1. amorphous In-Zn oxide (In:Zn = 5:1), O atom (bonded to 4 In; 3.25 Å from the defect) at an O vacancy (charge 0; the missing O was bonded to 4 In; nearest metals In at 1.9 Å, In at 1.9 Å, In at 2.3 Å, In at 2.4 Å and In at 3.8 Å): LAK on r2SCAN geometries (remark: such values missed their lab check; a learned potential made the glass; it may ionize in a larger cell) C_Q (e²qQ/h) of ¹⁷O 2.22 MHz
2. amorphous In-Ga oxide (In:Ga = 2:1), O atom (neighbours In at 2.05 Å (which has 5 O), In at 2.09 Å (5 O), In at 2.19 Å (6 O); 2.8 Å from the defect) at interstitial H (charge -1; as H on metal; nearest metals Ga at 1.6 Å, In at 2.3 Å, In at 2.9 Å, In at 3.5 Å and In at 3.6 Å): HSE06 on r2SCAN geometries (remark: such values missed their lab check; a learned potential made the glass; usually not the lowest form at this charge; includes a lasting rearrangement of the glass; the sign means little, as η is near 1) C_Q (e²qQ/h) of ¹⁷O -5.55 MHz, ηQ 0.90
3. am-In2O3, O atom (bonded to 3 In; 3.05 Å from the defect) at an O vacancy (charge 0; the missing O was bonded to 3 In; nearest metals In at 1.8 Å, In at 2.0 Å, In at 2.6 Å, In at 3.5 Å and In at 3.8 Å): DFT-r2SCAN (remark: such values missed their lab check; a learned potential made the glass; the structure isn't a minimum in HSE06) C_Q (e²qQ/h) of ¹⁷O 5.69 MHz, ηQ 0.08
4. amorphous mixed oxide of indium, gallium and zinc in the atomic proportions 2:1:2, O atom (bonded to 3 In and 1 Ga; 3.15 Å from the defect) at an O vacancy holding two H (charge +2; as one H on metal and a hydroxyl; the missing O was bonded to 1 In, 1 Ga and 1 Zn; nearest metals Ga at 1.7 Å, In at 2.3 Å, Zn at 2.4 Å, In at 3.3 Å and Zn at 3.4 Å): HSE06 on r2SCAN geometries (remark: such values missed their lab check; a learned potential made the glass; the sign means little, as η is near 1) C_Q (e²qQ/h) of ¹⁷O 3.71 MHz
5. amorphous In-Ga-Zn oxide (In:Ga:Zn = 1:4:1), O atom (bonded to 2 Ga and 1 Zn; 2.96 Å from the defect) at an O vacancy holding one H (charge -1; as H on metal; the missing O was bonded to 2 Ga and 1 Zn; nearest metals Zn at 1.6 Å, Ga at 1.7 Å, Ga at 1.9 Å, Ga at 3.2 Å and Ga at 3.2 Å): HSE06 on r2SCAN geometries (remark: such values missed their lab check; a learned potential made the glass; metals trap two of the electrons, and in HSE06 such forms are almost never as stable as charge +1) C_Q (e²qQ/h) of ¹⁷O 5.04 MHz
6. amorphous Ga-Zn oxide (Ga:Zn = 2:1), O atom (of a hydroxyl; neighbours Ga at 1.88 Å (which has 4 O), Ga at 1.89 Å (4 O); H at 0.998 Å; 1.0 Å from the defect) at an O vacancy holding two H (charge +2; as one H on metal and a hydroxyl; the missing O was bonded to 2 Ga and 2 Zn; nearest metals Ga at 1.9 Å, Zn at 1.9 Å, Ga at 2.4 Å, Zn at 2.5 Å and Zn at 3.3 Å): HSE06 on r2SCAN geometries (remark: such values missed their lab check; a learned potential made the glass) C_Q (e²qQ/h) of ¹⁷O 6.28 MHz, ηQ 0.73
7. amorphous Ga-Zn oxide (Ga:Zn = 1:1), O atom (bonded to 4 Zn; 2.58 Å from the defect) at interstitial H (charge +1; as a hydroxyl; nearest metals Zn at 2.2 Å, Ga at 2.3 Å, Zn at 2.4 Å, Zn at 2.6 Å and Ga at 2.6 Å): HSE06 on r2SCAN geometries (remark: such values missed their lab check; a learned potential made the glass; the sign means little, as η is near 1) C_Q (e²qQ/h) of ¹⁷O -2.08 MHz
8. amorphous mixed oxide of indium, gallium and zinc in the atomic proportions 2:1:3, O atom (bonded to 1 In and 3 Zn; 2.63 Å from the defect) at an O vacancy holding one H (charge +1; as H on metal; the missing O was bonded to 3 In and 1 Zn; nearest metals In at 2.0 Å, In at 2.1 Å, Zn at 2.5 Å, In at 2.6 Å and Zn at 3.2 Å): HSE06 on r2SCAN geometries (remark: such values missed their lab check; a learned potential made the glass) C_Q (e²qQ/h) of ¹⁷O 2.96 MHz
9. amorphous mixed oxide of indium, gallium and zinc in the atomic proportions 1:1:4, O atom (bonded to 4 Zn; 3.97 Å from the defect) at interstitial H (charge -1; as a hydroxyl; nearest metals Zn at 2.5 Å, Zn at 2.5 Å, Zn at 2.5 Å, Zn at 2.8 Å and Ga at 3.2 Å): HSE06 on r2SCAN geometries (remark: such values missed their lab check; a learned potential made the glass; it may ionize in a larger cell; metals trap two of the electrons, and in HSE06 such forms are almost never as stable as charge +1) C_Q (e²qQ/h) of ¹⁷O 3.96 MHz
10. amorphous Ga-Zn oxide (Ga:Zn = 1:5), O atom (bonded to 1 Ga and 3 Zn; 3.12 Å from the defect) at an O vacancy holding one H (charge +1; as H on metal; the missing O was bonded to 1 Ga and 3 Zn; nearest metals Zn at 1.7 Å, Zn at 2.1 Å, Zn at 2.2 Å, Ga at 3.0 Å and Zn at 3.4 Å): DFT-r2SCAN (remark: such values missed their lab check; a learned potential made the glass; the sign means little, as η is near 1) C_Q (e²qQ/h) of ¹⁷O 0.83 MHz, ηQ 0.98
11. amorphous In-Zn oxide (In:Zn = 1:1), O atom (bonded to 1 In and 2 Zn; 3.08 Å from the defect) at an O vacancy (charge 0; the missing O was bonded to 1 In and 2 Zn; nearest metals Zn at 1.7 Å, In at 1.8 Å, Zn at 2.3 Å, Zn at 3.4 Å and Zn at 3.5 Å): HSE06 on r2SCAN geometries (remark: such values missed their lab check; a learned potential made the glass; the structure isn't a minimum in HSE06) C_Q (e²qQ/h) of ¹⁷O 4.82 MHz
12. amorphous indium-zinc oxide (1:2 In:Zn), O atom (bonded to 2 In and 1 Zn; to 2 In and 2 Zn without the defect; 1.71 Å from the defect) at interstitial H (charge -1; as a hydroxyl; nearest metals Zn at 2.5 Å, Zn at 2.7 Å, In at 2.8 Å, Zn at 2.8 Å and In at 3.1 Å): DFT-r2SCAN (remark: such values missed their lab check; a learned potential made the glass; it may ionize in a larger cell; metals trap two of the electrons, and in HSE06 such forms are almost never as stable as charge +1; includes a lasting rearrangement of the glass) C_Q (e²qQ/h) of ¹⁷O 1.72 MHz, ηQ 0.52
13. amorphous In-Ga-Zn oxide (In:Ga:Zn = 2:1:1), O atom (bonded to 1 In, 1 Ga and 1 Zn; 3.88 Å from the defect) at interstitial H (charge +1; as a hydroxyl; nearest metals Ga at 2.4 Å, Ga at 2.6 Å, Ga at 2.8 Å, In at 3.1 Å and Zn at 3.1 Å): LAK on r2SCAN geometries (remark: such values missed their lab check; a learned potential made the glass) C_Q (e²qQ/h) of ¹⁷O 4.52 MHz
14. amorphous mixed oxide of indium, gallium and zinc in the atomic proportions 1:1:2, O atom (bonded to 1 In, 1 Ga and 1 Zn; to 1 In, 1 Ga and 2 Zn without the defect; 3.36 Å from the defect) at interstitial H (charge -1; as H on metal; nearest metals Zn at 1.6 Å, Ga at 1.8 Å, Zn at 2.9 Å, Ga at 3.0 Å and Ga at 3.3 Å): HSE06 on r2SCAN geometries (remark: such values missed their lab check; a learned potential made the glass; usually not the lowest form at this charge; includes a lasting rearrangement of the glass) C_Q (e²qQ/h) of ¹⁷O 4.30 MHz
15. amorphous indium-gallium oxide (1:1 In:Ga), O atom (neighbours Ga at 1.80 Å (which has 4 O), In at 2.07 Å (6 O), In at 2.20 Å (4 O); 2.87 Å from the defect) at an O vacancy with one H 2.6 Å away (charge -1; as H on metal; the missing O was bonded to 2 In and 1 Ga; the metals nearest to the vacant site are Ga at 1.6 Å, In at 1.9 Å, In at 2.0 Å, Ga at 3.6 Å and In at 3.7 Å): HSE06 on r2SCAN geometries (remark: such values missed their lab check; a learned potential made the glass; metals trap two of the electrons, and in HSE06 such forms are almost never as stable as charge +1) C_Q (e²qQ/h) of ¹⁷O 5.45 MHz, ηQ 0.69
16. amorphous indium-gallium oxide (3:1 In:Ga), O atom (bonded to 3 In and 1 Ga; 2.94 Å from the defect) at an O vacancy holding one H (charge +1; as H on metal; the missing O was bonded to 4 In; nearest metals In at 2.0 Å, In at 2.2 Å, In at 2.4 Å, In at 2.6 Å and In at 3.3 Å): LAK on r2SCAN geometries (remark: such values missed their lab check; a learned potential made the glass) C_Q (e²qQ/h) of ¹⁷O -0.66 MHz